Simulation summary

otherwise clean Si(001)-2×1, strained by +1.5% in its plane, reaction SiH2* → SiH* + H* (decomposition of an adsorbed fragment; the group's H moves to a surface Si atom that is bonded to its site) bridging neighbouring atoms of two dimers in one row (Si and Si), 2.44 nm² cell; r2SCAN+rVV10 (remark: this method missed its lab check on barriers; a bare dimer is flat rather than buckled in some state; a state with two lone dangling bonds may have a lower, spin-polarized form; on this stretched face a flat dimer may be lower); activation barrier 0.95 eV; reverse barrier 0.84 eV
α-cristobalite SiO2(101) with 4.9 single silanols per nm², etch step (*O)3Si(CF3) + HCl(g) → (*O)2SiCl(CF3) + *OH (HCl breaking the Si-O back bond), 1.63 nm² cell; r2SCAN+rVV10 (remark: this method missed its lab check on barriers); activation barrier (from the adsorbed state) 1.65 eV; transition-state energy (relative to the separated reactants) 1.24 eV; reverse barrier 0.98 eV
H-terminated Si0.5Ge0.5(001)-(2×1) at the in-plane lattice parameter of Si (−2.0% strain), reaction PH3(g) + H* → PH2* + H2(g) (exchange with a surface group; the two bonds swap partners) at a surface Si atom, 2.36 nm² slab cell; RPBE//r2SCAN+rVV10 (remark: not checked against measurements; one random arrangement of the alloy); activation barrier (from the adsorbed state) 2.08 eV; transition-state energy (relative to the separated reactants) 2.28 eV; reverse barrier (from the adsorbed products) 2.33 eV; overall barrier (largest rise from any state to a later one, desorption included) 2.28 eV